With PBEsol, we obtain for Ag₃Cu₄Pt (space group Pmm2) (biaxially strained by -0.75% in the (010) plane) a density of states within about 0.2 eV of the Fermi level of 0.249 states/eV per atom, an energy relative to the unstrained cell of 0.916 meV/atom and a mean in-plane stress, positive in tension of -1.327 GPa.

Calculations on GeHf₃N (space group Cmcm) (biaxially strained by -0.8% in the (100) plane) with PET-MAD-S 1.6 (machine-learned potential) yield a volume of 15.9 Å³/atom.

Calculations on H₆Mg₂Ru (space group Fm3̄m) (+2% uniaxial deformation along [111]) with PBEsol yield an energy relative to the unstrained cell of 1.037 meV/atom and a uniaxial stress, positive in tension of 2.632 GPa.

Calculations on Al3P2As (space group P3m1) with PBEsol yield a lowest optical phonon at the zone centre (negative if imaginary) of 74.32 cm⁻¹, a mean electronic relative permittivity of 8.702, a long-wavelength refractive index (mean over directions) of 2.950 and a birefringence (extraordinary less ordinary index) of -0.001.